DFT results

CuAu-I ordered In₀.₅Ga₀.₅As, point defect Pd_Ga, an ordered alloy, in its lowest form at each charge by DD-r2SCAN (remark: the spin is unsure; not checked against measurements) => relaxation volume for q = -1, E_F at the VBM -2.4 Å3, defect relaxation volume in charge state -1 at E_F = E_CBM -18.4 Å3, dΔE_f/dε for (001) in-plane biaxial strain (positive in tension), q = -1, ε_F = 0 at the VBM -84 meV/%, dE_f/dε under uniaxial stress ∥ [100] (tetragonal setting, tensile ε > 0, charge state -1, E_F = E_VBM) -41 meV/%
zincite (zinc monoxide), S_O-V_Zn complex, in its lowest form at each charge by DD-r2SCAN (remark: not checked against measurements) => relaxation volume for q = -2, E_F at the VBM 7.1 Å3, defect relaxation volume in charge state -2 at E_F = E_CBM 2.2 Å3, dΔE_f/dε for (001) in-plane biaxial strain (positive in tension), q = -2, ε_F = 0 at the VBM -74 meV/%, strain sensitivity of the defect formation energy under [100] uniaxial tensile stress, signed minimum over orientations (q = -2, Fermi level at VBM) -21 meV/%, maximum strain derivative of the defect formation energy over orientations, uniaxial tension along [100], charge state -2, Fermi level at the VBM -20 meV/%
ZB gallium monoarsenide, Cu_Ga-Si_As complex, in its lowest form at each charge by HSE06 (remark: the pair may not be bound) => relaxation volume for q = -2, E_F at the VBM -4.4 Å3, defect relaxation volume in charge state -2 at E_F = E_CBM -41.9 Å3, dΔE_f/dε for (001) in-plane biaxial strain (positive in tension), q = -2, ε_F = 0 at the VBM 23 meV/%, strain sensitivity of the defect formation energy under [110] uniaxial tensile stress, signed minimum over orientations (q = -2, Fermi level at VBM) -12 meV/%, maximum strain derivative of the defect formation energy over orientations, uniaxial tension along [110], charge state -2, Fermi level at the VBM 34 meV/%
vanadium aluminium carbide (V₂AlC) in P6₃/mmc, No. 194, Cl bound to the C vacancy, Cl next to 6 V by r²SCAN (remark: rough, from a coarse k-mesh) => Ω_rel 8.7 Å3
wurtzite beryllium monoxide in P6₃mc, No. 186, point defect Sᵢ, in the lowest form on its migration path by PBEsol (remark: not checked against measurements) => relaxation volume for q = -2, E_F at the VBM 30.5 Å3, defect relaxation volume in charge state -2 at E_F = E_CBM 15.1 Å3
BN in F-43m, interstitial Ge, in the lowest form on its migration path by PBEsol (remark: a rival form or path lies close; not checked against measurements) => relaxation volume for q = +2, E_F at the VBM 20.9 Å3, defect relaxation volume in charge state +2 at E_F = E_CBM 21.8 Å3
θ-aluminum(III) oxide, N_O-Hᵢ complex, in its lowest form at each charge by DD-r2SCAN (remark: the pair may not be bound; not checked against measurements) => relaxation volume for q = +2, E_F at the VBM 6.7 Å3, defect relaxation volume in charge state +2 at E_F = E_CBM 21.1 Å3, dΔE_f/dε for (001) in-plane biaxial strain (positive in tension), q = +2, ε_F = 0 at the VBM -319 meV/%, rate of change of formation energy with axial tensile strain, stress applied along [100] only, charge +2, electron chemical potential at the valence band maximum -170 meV/%
rock-salt magnesium monoxide, F_O-Ti_Mg complex, in its lowest form at each charge by DD-r2SCAN (remark: not checked against measurements) => relaxation volume for q = +1, E_F at the VBM 5.6 Å3, defect relaxation volume in charge state +1 at E_F = E_CBM 15.9 Å3
cobalt disilicide (CoSi₂) in Fm3̄m, No. 225, point defect Fᵢ, another low site, F next to 2 Si, host Co displaced off the lattice sites, 1.07 Å from the nearest ideal Co site by r²SCAN (remark: rough, from a coarse k-mesh) => Ω_rel 9.1 Å3
baddeleyite-type hafnium(IV) oxide, Ca_Hf-Hᵢ complex, in its lowest form at each charge by DD-r2SCAN (remark: not checked against measurements) => relaxation volume for q = -1, E_F at the VBM 9.3 Å3, defect relaxation volume in charge state -1 at E_F = E_CBM 8.0 Å3, dΔE_f/dε for (001) in-plane biaxial strain (positive in tension), q = -1, ε_F = 0 at the VBM -182 meV/%, rate of change of formation energy with axial tensile strain, stress applied along [100] only, charge -1, electron chemical potential at the valence band maximum -122 meV/%
A-type lanthanum sesquioxide, point defect Zrᵢ, in the lowest form on its migration path by r²SCAN (remark: a rival form or path lies close; not checked against measurements) => relaxation volume for q = +2, E_F at the VBM 13.8 Å3, defect relaxation volume in charge state +2 at E_F = E_CBM 14.4 Å3
C-type yttrium sesquioxide, Ge_Y-Hf_Y complex, in its lowest form at each charge by DD-r2SCAN (remark: not checked against measurements) => defect relaxation volume for q = 0 -4.1 Å3, (dE_f/dε_∥)_min over orientations, (001) biaxial strain, tension positive, q = 0 -27 meV/%, maximum dE_f/dε over defect orientations for biaxial tensile strain in the (001) plane, charge state 0 89 meV/%, dE_f/dε for uniaxial stress ∥ [110] (ε > 0 in tension, q = 0, min. over orientations) -24 meV/%, strain derivative of the defect formation energy for uniaxial stress along [110] (tensile strain positive), charge state 0, maximum over defect orientations 75 meV/%
cassiterite (tin(IV) oxide), point defect Heᵢ, in the lowest form on its migration path by r²SCAN (remark: not checked against measurements) => defect relaxation volume for q = 0 2.5 Å3
monoclinic zirconium(IV) oxide in P2₁/c, No. 14, C_O-Y_Zr complex, in its lowest form at each charge by DD-r2SCAN (remark: not checked against measurements) => relaxation volume for q = +3, E_F at the VBM 15.2 Å3, defect relaxation volume in charge state +3 at E_F = E_CBM 16.1 Å3, dΔE_f/dε for (001) in-plane biaxial strain (positive in tension), q = +3, ε_F = 0 at the VBM -74 meV/%, rate of change of formation energy with axial tensile strain, stress applied along [100] only, charge +3, electron chemical potential at the valence band maximum -81 meV/%
zircon-type ZrSiO₄, La_Zr-N_O complex, in its lowest form at each charge by HSE06 (remark: the pair may not be bound; not checked against measurements) => relaxation volume for q = -1, E_F at the VBM 20.0 Å3, defect relaxation volume in charge state -1 at E_F = E_CBM 15.6 Å3
wurtzite GaN in P63mc, As on N's site next to P on N's site, in its lowest form at each charge by HSE06 (remark: not checked against measurements) => defect relaxation volume for q = 0 31.7 Å3, dE_f/dε for biaxial strain in the (001) plane, tension positive, q = 0 -571 meV/%, dE_f/dε for uniaxial stress ∥ [100] (ε > 0 in tension, q = 0, min. over orientations) -198 meV/%, strain derivative of the defect formation energy for uniaxial stress along [100] (tensile strain positive), charge state 0, maximum over defect orientations -186 meV/%